DFT results

Compound; Symmetry; Case; Functional; Remark; Magnetic moment [μB per atom]
CoAlNO; Pmc21; -; LAK; not the ground state; 0.75
Co6NiGe; P-6m2, hexagonal; under biaxial strain of -0.75% in the (0001) plane; HSE06; doubtful: the run may have ended in a false, metastable or unconverged electronic or spin state; 1.45
Fe2NpSi2; I4/mmm, tetragonal; under biaxial strain of +4.5% in the (001) plane; r2SCAN; doubtful: the cell isn't fully relaxed; 1.76
CoMo; R-3m, rhombohedral; -; PBEsol; not the ground state; 0.14
Sb2RuFeO6; P4/mmm; -; PBEsol; -; 0.54
VHf2S6; R-3, rhombohedral; under biaxial strain of +3% in the (0001) plane; LDA; -; 0.11
NiFe3; P2/m, monoclinic; +1% [100] uniaxial strain; PBEsol+SOC; -; 2.05
FeS; P-6m2, hexagonal; at the lattice parameters of TiS; LDA; -; 1.29
Co3U2Si; P6_3/mmc, hexagonal; -; BEEF-vdW; -; 0.26
CoAg2CuIn2; P3m1; -; r2SCAN; -; 0.30
Fe2Mn; Fmmm, orthorhombic; under biaxial strain of +0.8% in the (001) plane; r2SCAN; -; 1.82
Pt4Co2Pd2Fe; Cm, monoclinic; at the lattice parameters of FeCu2Co2Pt4; BEEF-vdW; -; 0.94
PrKS2; R-3m, rhombohedral; under biaxial strain of -1.6% in the (0001) plane; vdW-DF2; -; 0.50
Mn2CaSb2; P-3m1, trigonal; -; HSE06; not the ground state; 1.87
Ti4S5Se2Te; P3m1; on the lattice of Mo4S5Se2Te; HSE06+D3(BJ); -; 0.07
Pt3PdNi4; Pmm2; -; MGGAC; -; 0.61
Co4Cu3; R-3m; -; PBEsol; -; 0.90
C14H24N2NiO15P4; C2/c, monoclinic; at 4 gigapascals; mBEEF; -; 0.03
Hf5MoCo4; P4/mmm; +1.5% shear strain between [100] and [001]; LDA; -; 0.12
AuAg3Co3Rh; P-4m2, tetragonal; -; WC; -; 0.77
Os2Pu; P6_3/mmc, hexagonal; applied [1-100]–[11-20] shear of +0.75%; r2SCAN; -; 1.36
FePbIn2Cl6; R-3, rhombohedral; -2.4% [11-20] uniaxial strain; HSE06; -; 0.40
FeGe2F6; P-1; -; HSE06; -; 0.44
Mn2CuO4; Fd-3m, cubic; parallel spin alignment; AM05; -; 0.71
Rh2FeS4; P-1, triclinic; +1% [001] uniaxial strain; r2SCAN; -; 0.00
AgCuPt2Mn4; C222, orthorhombic; -; optB88-vdW; -; 0.02
Ba3Co2O6; I4/mmm; -; PBE+U; -; 0.00
Ni5Co; P-62m, hexagonal; under biaxial strain of -1% in the (0001) plane; r2SCAN; -; 0.89
Fe6CoW; Fmmm, orthorhombic; -; LDA; -; 0.00
Co2FeMnAs2; Pmc2_1, orthorhombic; -; PBEsol; -; 0.88
VCuCd2; P4/mmm; -; TM; -; 0.00
rock-salt CoO; Fm-3m; +1.6% biaxial strain in the (110) plane; PBEsol; not the ground state; 1.33